First-principles data

| Crystal | Space group | Functional | Remark | Net magnetic moment [μB/atom] |
|---|---|---|---|---|
| In3GaS4 | R3m | r²SCAN+rVV10 | - | 0.00 |
| SrGa2Si4 | Cmc21 | DFT-r2SCAN | - | 0.00 |
| hexagonal tantalum tungsten arsenide (TaW2As3) | P-6m2, hexagonal | r²SCAN+rVV10 | - | 0.00 |
| tetragonal erbium ruthenium silicide (ErRu2Si2) | I4/mmm, tetragonal | DFT-r2SCAN | 4f moments left out | 0.00 |
| LaMg3Sb5Se6S6 | Cm | r²SCANh | - | 0.00 |
| orthorhombic Cs3CuGeTe4 | P2_12_12_1, orthorhombic | DFT-r2SCAN | - | 0.00 |
| orthorhombic palladium rhenium oxide (PdRe2O8) | Aea2, orthorhombic | vdW-DF3-opt2 | - | 0.00 |
| rhombohedral InGeS | R-3m, rhombohedral | r²SCAN+rVV10 | - | 0.00 |
| orthorhombic zinc manganese sulfide (Zn2MnS3) | Imm2, orthorhombic | DFT-r2SCAN | - | 0.00 |
| fluorite-type copper dialuminide | Fm-3m, cubic | DFT-PBEsol | - | 0.00 |
| SrThP2 | R-3m | r²SCAN+rVV10 | - | 0.00 |
| rhombohedral titanium osmium silicide (TiOsSi6) | R-3, rhombohedral | DFT-r2SCAN | - | 0.00 |